Simulation summary

compound  case  theory  remark  result
restructured clean β-Si3N4(0001) after N-to-Cl exchange of 2.7 N nm⁻² at 3 Cl per N removed  1.50 nm² cell  r2SCAN+rVV10  a rebuilt layer, which a real surface needn't reach; from a provisional projection  average ICOHP of the intact Si–N back bonds before surface modification (lifted surface Si bonded to 3 added Cl) -5.83 eV; post-modification average ICOHP of the intact back-bonds to N from a raised surface Si coordinated to 3 added Cl -7.71 eV
AlN(10-10), with one OH on each top Al and one H on each top N, after replacing 4.3 OH per nm² by F  0.93 nm² cell  r2SCAN+rVV10  from a provisional projection; the starting surface has a lower form  mean ICOHP in the starting surface of the aluminum–nitrogen back bonds that remain intact, surface Al subsequently bonded to 1 added F -5.43 eV; average Al-N back-bond ICOHP after surface modification (unbroken bonds, surface Al with 1 added F) -5.47 eV
GaN(0001) with 75% of the surface Ga atoms terminated by OH and 25% by H2O, after adsorption of 5.7 HCl/nm²  1.05 nm² cell  r2SCAN+rVV10  a rebuilt layer, which a real surface needn't reach; from a provisional projection; the polar slab has an unscreened field; the starting surface has a lower form  average ICOHP of the intact Ga–N back bonds before surface modification (lifted surface Ga bonded to 1 added Cl) -5.64 eV; post-modification average ICOHP of the intact back-bonds to N from a raised surface Ga coordinated to 1 added Cl -4.25 eV